First-principles data

[PBEsol at r2SCAN's lattice] Si, F at an interstitial site, tetrahedral Td center with net charge -1 (remark: may depend on the cell's size and k-points): interatomic distance d_F–Si from the defect F, averaged over 4 adjacent Si atoms = 2.327 Å